cubic GaIrRuMg (F-43m, no. 216) by PBEsol → C44 118.4 GPa, ħω_p (directional average) 6.846 eV, direction-averaged resistivity scaling figure of merit (ρ0λ) 6.137 10⁻¹⁶ Ω m², VRH Poisson's ratio 0.306, longitudinal sound speed in the polycrystalline material 5.170 km s⁻¹, transverse elastic wave velocity in the polycrystal 2.733 km s⁻¹
rhombohedral Sn2Ge3SSe4 (R3m, no. 160) by PET-OMat-S (machine-learned potential) → C44 24.66 GPa, VRH Poisson's ratio 0.266, longitudinal sound speed in the polycrystalline material 3.310 km s⁻¹, transverse elastic wave velocity in the polycrystal 1.870 km s⁻¹, θD^el 211.6 K
rhombohedral ZnCdMg2O4 (R-3m, no. 166) by PET-OMat-S (machine-learned potential) → C44 61.85 GPa, VRH Poisson's ratio 0.291, longitudinal sound speed in the polycrystalline material 6.561 km s⁻¹, transverse elastic wave velocity in the polycrystal 3.562 km s⁻¹, θD^el 536.0 K
rhombohedral Bi2ZrCa (R-3m, no. 166) by PET-OMat-S (machine-learned potential) → C44 37.72 GPa, VRH Poisson's ratio 0.319, longitudinal sound speed in the polycrystalline material 3.135 km s⁻¹, transverse elastic wave velocity in the polycrystal 1.618 km s⁻¹, θD^el 172.9 K
tetragonal Sn4CdS5 (I4, no. 79) by SevenNet-l3i5 (machine-learned potential) → C44 4.88 GPa, VRH Poisson's ratio 0.333, longitudinal sound speed in the polycrystalline material 3.302 km s⁻¹, transverse elastic wave velocity in the polycrystal 1.651 km s⁻¹, θD^el 189.4 K
tetragonal CdAg2SiS4 (I-42m, no. 121) by PET-OMat-S (machine-learned potential) → C44 23.39 GPa, VRH Poisson's ratio 0.360, longitudinal sound speed in the polycrystalline material 4.270 km s⁻¹, transverse elastic wave velocity in the polycrystal 1.995 km s⁻¹, θD^el 235.8 K
tetragonal ReK2RbO4 (I-4, no. 82) by SevenNet-0 (machine-learned potential) → C44 6.36 GPa, VRH Poisson's ratio 0.365, longitudinal sound speed in the polycrystalline material 3.314 km s⁻¹, transverse elastic wave velocity in the polycrystal 1.526 km s⁻¹, θD^el 186.0 K
tetragonal TaSb2N3 (P4/mmm, no. 123) by MACE-MPA-0 (machine-learned potential) → C44 13.74 GPa, VRH Poisson's ratio 0.328
rhombohedral PbNaSeCl (R3m, no. 160) by PET-OMat-S (machine-learned potential) → C44 13.90 GPa, VRH Poisson's ratio 0.257, longitudinal sound speed in the polycrystalline material 2.950 km s⁻¹, transverse elastic wave velocity in the polycrystal 1.687 km s⁻¹, θD^el 182.9 K
In5GaP6 (P31m) by PET-MAD-S 1.6 (machine-learned potential) → C44 28.22 GPa, VRH Poisson's ratio 0.284, Vickers hardness (empirical model) 5.110 GPa, longitudinal sound speed in the polycrystalline material 4.914 km s⁻¹, transverse elastic wave velocity in the polycrystal 2.700 km s⁻¹, θD^el 307.5 K
tetragonal ZnCuBa4 (P4/mmm, no. 123) by PET-OMat-S (machine-learned potential) → C44 7.00 GPa, VRH Poisson's ratio 0.245, longitudinal sound speed in the polycrystalline material 2.417 km s⁻¹, transverse elastic wave velocity in the polycrystal 1.404 km s⁻¹, θD^el 133.5 K
WPd3In2 (P4/mmm) by PET-OMat-S (machine-learned potential) → C44 53.83 GPa, VRH Poisson's ratio 0.363, longitudinal sound speed in the polycrystalline material 4.095 km s⁻¹, transverse elastic wave velocity in the polycrystal 1.897 km s⁻¹, θD^el 247.3 K